Calculated properties

Crystal  Symmetry  Case  Functional  Remark  Result
β-Si3N4  -  gold atom occupying a silicon lattice site, net spin 0 μB at charge -1 and 1 μB at charge -2, in a metastable form at charge -2  HSE06 + one-dimensional multiphonon theory  the spin is unsure; from an extrapolated curve; other routes probably dominate; such values missed their lab check badly, and real capture can be far faster  direct multiphonon hole capture cross-section at 300 K, charge state -2 1.9e-21 cm²; direct multiphonon hole capture cross-section at 150 K, charge state -2 1.2e-21 cm²; direct multiphonon hole capture cross-section at 450 K, charge state -2 5.6e-21 cm²; hole capture coefficient Cp at 300 K by direct multiphonon capture, initial charge state -2 2.2e-14 cm³/s; activation energy of the hole capture cross section near 300 K for charge state -2 0.05 eV
4H-SiC  -  complex of a phosphorus atom occupying a silicon lattice site and a hydrogen interstitial, on the hexagonal site of Si, net spin 1 μB at charge +1 and 0 μB at charge 0, in a metastable form at charge +1  HSE06 + one-dimensional multiphonon theory  one charge is never the lowest (negative U); other routes probably dominate; such values missed their lab check badly, and real capture can be far faster  direct non-radiative multiphonon capture cross-section for electrons at 300 K, defect initially in charge state +1 1.8e-21 cm²; direct non-radiative multiphonon capture cross-section for electrons at 150 K, defect initially in charge state +1 1.5e-21 cm²; direct non-radiative multiphonon capture cross-section for electrons at 450 K, defect initially in charge state +1 4.5e-21 cm²; Cn (300 K, direct multiphonon capture, defect charge q = +1 before capture) 3.5e-14 cm³/s; apparent activation energy for thermally activated electron capture, from σn(T) near 300 K, capture at charge +1 0.04 eV
monoclinic HfO2  #14  rhodium atom occupying a hafnium lattice site, net spin 1 μB at charge -2 and 0 μB at charge -3, in a metastable form at charge -3  HSE06 + one-dimensional multiphonon theory  a lower electronic state was found; one vibration describes it poorly; depends on where the coupling is taken; such values missed their lab check badly, and real capture can be far faster  direct non-radiative multiphonon capture cross-section for electrons at 300 K, defect initially in charge state -2 1.3e-21 cm²; direct non-radiative multiphonon capture cross-section for electrons at 450 K, defect initially in charge state -2 2.9e-20 cm²; Cn (300 K, direct multiphonon capture, defect charge q = -2 before capture) 1.3e-14 cm³/s; apparent activation energy for thermally activated electron capture, from σn(T) near 300 K, capture at charge -2 0.22 eV
α-quartz SiO2  -  boron atom occupying a silicon lattice site, net spin 2 μB at charge +1 and 1 μB at charge 0, in a metastable form at charge +1  HSE06 + one-dimensional multiphonon theory  the same atoms are lower as another defect; the carrier changes its orbital on the way; from an extrapolated curve; near or past the s-wave limit, so it only shows fast capture; such values missed their lab check badly, and real capture can be far faster  direct multiphonon hole capture cross-section at 300 K, charge state 0 1.8e-19 cm²; direct multiphonon hole capture cross-section at 150 K, charge state 0 7.6e-23 cm²; direct multiphonon hole capture cross-section at 450 K, charge state 0 3.5e-18 cm²; hole capture coefficient Cp at 300 K by direct multiphonon capture, initial charge state 0 1e-12 cm³/s; activation energy of the hole capture cross section near 300 K for charge state 0 0.22 eV
wurtzite GaN  -  silicon atom occupying a nitrogen lattice site, net spin 1 μB at charge 0 and 0 μB at charge -1  HISS + one-dimensional multiphonon theory with HSE06 coupling  from an extrapolated curve; other routes probably dominate; such values missed their lab check badly, and real capture can be far faster  direct multiphonon hole capture cross-section at 300 K, charge state -1 1.4e-21 cm²
diamond cubic Si  Fd-3m  Se on Si's site next to a vacancy of Si, net spin 2 μB at charge 0 and 1 μB at charge -1  DD-r2SCAN + one-dimensional multiphonon theory with HSE06 coupling  the spin is unsure; such values missed their lab check badly, and real capture can be far faster  direct non-radiative multiphonon capture cross-section for electrons at 300 K, defect initially in charge state 0 1.8e-15 cm²